Calculated properties

Formula & Symmetry & System & Functional & Formation energy per atom [eV/atom] \\
\hline
Zn₂FeV₃O₁₁ & P1̄, no. 2 & - & HSE06 & -2.12 \\
Ag3SbS4 & Pmn21 & - & r2SCANh & -0.21 \\
CaBi₂Nb₂O₉ & Cmc2₁, no. 36 & - & r2SCAN & -2.50 \\
CrMn₈Ni₉Al₁₈ & C2/m, no. 12 & - & r2SCAN & -0.48 \\
Pb3SnS4 & Pm-3m & - & r2SCAN+rVV10 & -0.61 \\
Rb₁₆MgFe₁₅F₄₈ & Fmmm, no. 69 & - & r2SCAN+U & -2.83 \\
Ti₂MoPb & Fm3̄m, no. 225 & - & r2SCAN & -0.02 \\
Sc₂RuGa₈ & P4/mmm, no. 123 & - & r2SCAN & -0.49 \\
FeTh₅Se₄ & C2/m, no. 12 & spin-restricted & r2SCAN & -1.39 \\
Sc₆TcPd₅ & Cmmm, no. 65 & - & PBEsol & -0.81 \\
α-ThSi2-type LaGe₂ & - & - & r2SCAN & -0.75 \\
BaHgO₂ & R3̄m, no. 166 & - & r2SCAN & -1.78 \\
Ba₁₅MgSn₈O₃₂ & Cm, no. 8 & - & r2SCANh & -2.56 \\
Zr₂Ga₃ & Fdd2, no. 43 & - & r2SCAN+rVV10 & -0.71 \\
Ag2MgSiTe4 & I-42m & - & r2SCAN+rVV10 & -0.29 \\
Ca7Tl3N2 & Cmmm & - & r2SCAN & -0.76 \\
hexagonal LiBeSb & - & - & HSE06+D3 & -0.38 \\
Sr₂₃CaHf₄O₃₂ & Cmmm, no. 65 & - & r2SCAN0 & -3.18 \\
Y₃Ni₄As₄ & Immm, no. 71 & - & r2SCAN & -0.98 \\
HgZnSe₂ & R3m, no. 160 & - & r2SCAN+rVV10 & -0.50 \\
MnPt₄Cu₃ & I4/mmm, no. 139 & - & r2SCAN & -0.33 \\
Er₄Sb₃ & I4̄3d, no. 220 & - & r2SCAN+rVV10 & -1.14 \\
Tl₁₆Hg₇PtTe₁₆ & P1, no. 1 & - & r2SCAN+rVV10 & -0.24 \\
Y₂Ni₂Cu₁₅ & C2/m, no. 12 & - & r2SCAN & -0.14 \\